Calculated properties

* TiZrTe$_{3}$ [No. 2], Br on the Te site ($\mathrm{Br_{Te}}$) (4-fold site), 1 in 18: MS1 (remark: doubtful: it includes the strain energy of another functional's geometry) energy of substitution 0.17 eV